Simulation summary

1. the aqueous oxidation of the Ge-Si bond of GeH2(OH)-SiH3 (a cluster model of SiGe) by H2SO5, 3 further explicit waters, etchant at 1 mol/L, its parts already together, multistep oxidation: LC-ωPBE-D3(BJ)/SMD//B3LYP-D4 (remark: this method missed its lab check; in ωB97M-V/SMD it lies below a neighboring minimum, so is no barrier from that side) free energy of TS1 with respect to the isolated reactants at 25 °C (Si–O formation with 2 H transfers) 71.2 kJ mol⁻¹